Simulation summary

formula  symmetry  system  theory  remark  result
Na3GaF6  P21/c  (10-1) surface, ending in F over F, F and Na  r2SCAN  -  surface relaxation Δz of the outer F atoms (relative to the slab center, outward positive) -0.24 Å
(0001)-oriented ordered In0.5Ga0.5O surface  R-3m  a half-occupied layer of In termination above O  r2SCAN  -  surface relaxation Δz of the outer In atoms (relative to the slab center, outward positive) -0.45 Å
(01-12)-oriented Bi8Se3 surface  R-3m  a half-occupied layer of Se termination above Bi  r2SCAN+rVV10  -  surface relaxation Δz of the outer Se atoms (relative to the slab center, outward positive) -0.32 Å
(001)-oriented Sc4C2As surface  Cmcm  a half-occupied layer of ScAs termination above Sc  r2SCAN  -  surface relaxation Δz of the outer Sc atoms (relative to the slab center, outward positive) -0.08 Å; surface relaxation Δz of the outer As atoms (relative to the slab center, outward positive) -0.24 Å
(010)-oriented BaSiN2 surface  Cmce  Ba termination above 2 N  r2SCAN  The ionisation energy lies outside the usual range, so it may be wrong  surface relaxation Δz of the outer Ba atoms (relative to the slab center, outward positive) -0.07 Å
(10-14)-oriented La2FeAlO6 surface  R-3  2 O termination above La2FeAlO2  r2SCAN+U  -  surface relaxation Δz of the outer O atoms (relative to the slab center, outward positive) -0.24 Å
(130)-oriented Ti2NbP surface  Cmcm  P termination above Nb  r2SCAN  -  surface relaxation Δz of the outer P atoms (relative to the slab center, outward positive) 0.00 Å
(0001)-oriented CaFe2Sb2(PO4)6 surface  R-3  Fe termination above 3 O  r2SCAN+U  -  surface relaxation Δz of the outer Fe atoms (relative to the slab center, outward positive) -1.33 Å
(010)-oriented La2Rh2CuGe3 surface  Amm2  La2Rh2CuGe3 termination above La2Rh2CuGe3  r2SCAN  -  surface relaxation Δz of the outer Rh atoms (relative to the slab center, outward positive) -0.27 Å; surface relaxation Δz of the outer La atoms (relative to the slab center, outward positive) 0.04 Å; surface relaxation Δz of the outer Cu atoms (relative to the slab center, outward positive) 0.07 Å
(1-10)-oriented SnP2O7 surface  P-1  O termination above O and PO  r2SCAN  -  surface relaxation Δz of the outer O atoms (relative to the slab center, outward positive) -0.75 Å
(130)-oriented BaPdS2 surface  Cmcm  S termination above BaS  r2SCAN+rVV10  -  surface relaxation Δz of the outer S atoms (relative to the slab center, outward positive) -0.10 Å
(010)-oriented SrLa3O4Se3 surface  Amm2  SrLa3O4Se3 termination above SrLa3O4Se3  r2SCAN  -  surface relaxation Δz of the outer La atoms (relative to the slab center, outward positive) -0.23 Å; surface relaxation Δz of the outer Sr atoms (relative to the slab center, outward positive) -0.24 Å
(111)-oriented V7Ge surface  Pm-3  a half-occupied layer of V termination above 3 V  r2SCAN  -  surface relaxation Δz of the outer V atoms (relative to the slab center, outward positive) -0.29 Å
(110)-oriented Y3HfRh4 surface  P4/mmm  Y3HfRh4 termination above Y3HfRh4  r2SCAN  -  surface relaxation Δz of the outer Y atoms (relative to the slab center, outward positive) 0.21 Å; surface relaxation Δz of the outer Hf atoms (relative to the slab center, outward positive) -0.22 Å
YCuOSe  P4/nmm  (101) surface, ending in Se over CuO  r2SCAN  -  surface relaxation Δz of the outer Se atoms (relative to the slab center, outward positive) 0.03 Å
(100)-oriented Ni2Pt3Zn surface  P4/mmm  a half-occupied layer of Pt termination above Ni2Zn  r2SCAN  -  surface relaxation Δz of the outer Pt atoms (relative to the slab center, outward positive) -0.21 Å